First-principles data

a-SiO2 (4.1 OH/nm²), reaction Mo(cht)(CO)3 → Mo(cht)(CO)2* + CO (Mo(cht)(CO)3 = tricarbonyl(cycloheptatriene)molybdenum), surface cell area 1.45 nm²; optB88-vdW//r2SCAN+rVV10 (remark: not checked against measurements; one patch of a glass that a learned potential made; the slab has a lower form); adsorbed-product state energy with respect to the isolated reactants: 0.31 eV; E(separated products) − E(separated reactants): 0.49 eV; desorption energy of the gaseous by-product: 0.18 eV
RuOF2* → RuF2* + O* on Ru(0001); RPBE//rev-vdW-DF2 (remark: this method puts whole depositions too far uphill); reaction energy with each species adsorbed separately: -0.58 eV
reaction TiCp2* + H* → Ti(Cp)* + CpH* on Si-terminated C54-TiSi2(111); r2SCAN+rVV10//rev-vdW-DF2 (remark: this method puts whole depositions too far uphill); reaction energy with each species adsorbed separately: -0.42 eV
amorphous SiC:H with a hydrogen content of 42 at.% (simulation cell Si40C44H60), reaction Si-C + HF → Si-F + H-C of one molecule with one Si-C bond, at one 1.91 Å bond picked for a low product, with the attacked Si bonded to 1 H and 3 C, and the leaving C to 1 H and 3 Si at angles of 101°, 103° and 131° to the bond; rev-vdW-DF2 on r2SCAN+rVV10 geometries (remark: the same calculation in r2SCAN+rVV10 missed its lab check on reaction energies; the glass is a bond-switching model); reaction energy relative to the gas-phase molecule and the pristine glass (negative = exothermic): -1.90 eV
the reaction SiHI2* → SiI2* + H* on Si-terminated MnP-type RhSi(011) (axes b < a < c); RPBE//rev-vdW-DF2 (remark: not checked against measurements); reaction energy with each species adsorbed separately: -0.15 eV
the reaction CH2OH* → CH2* + OH* on Si-terminated hexagonal MoSi2(10-11); r2SCAN+rVV10//rev-vdW-DF2 (remark: not checked against measurements; the surface itself rearranges); reaction energy with each species adsorbed separately: -1.71 eV
the reaction Co(iPr-amd)* → Co* + iPr-amd* on Co/Si-terminated CoSi2(110), iPr-amd: N,N'-diisopropylacetamidinate; optB88-vdW//rev-vdW-DF2 (remark: this method puts whole depositions too far uphill); reaction energy with each species adsorbed separately: -0.41 eV
reaction Al(CH3CH(CH2)CH3)Cl* → Al(CH3CH(CH2)CH3)* + Cl* on Al-terminated θ-CuAl2(001); optB88-vdW//rev-vdW-DF2 (remark: this method puts whole depositions too far uphill); reaction energy with each species adsorbed separately: 0.36 eV
Si(100)-(2×1):Cl with one Cl on each dimer atom, etch step (*Si)SiCl3 → *SiCl + SiCl2(g) (SiCl2 leaving; once the site has reacted with 2 Cl2; Ge in place of one of the site's Si neighbours), 1.18 nm² supercell; HSE06-D3(BJ)//r2SCAN+rVV10 (remark: r2SCAN+rVV10 missed its lab check on desorption; includes the strain of a crowded layer); reaction energy to the separated products: 1.08 eV; product desorption energy: 0.41 eV
Rh(111) whose terrace holds 9.1 F atoms per nm², etch step *RhF + *F → RhF2(g) (the Rh is an adatom, and takes F from the terrace), 0.99 nm² supercell; r2SCAN+rVV10 (remark: not checked against measurements; another form of the site takes a further ligand with no barrier; r2SCAN+rVV10's magnetism here may be an artefact); ΔE to the adsorbed final state, prior to desorption: -1.09 eV
C4* (star) → CCC* + C* on Mo(321), star-C4: three bare carbon atoms around a fourth; r2SCAN+rVV10//rev-vdW-DF2 (remark: not checked against measurements); reaction energy with each species adsorbed separately: -1.37 eV
a-TiO2 (4.1 OH/nm²), reaction MoO2(acac)2 → MoO2(acac)* + acac* (MoO2(acac)2 = bis(acetylacetonato)dioxomolybdenum), surface cell area 1.46 nm²; optB88-vdW//r2SCAN+rVV10 (remark: not checked against measurements; one patch of a glass that a learned potential made); adsorbed-product state energy with respect to the isolated reactants: -2.16 eV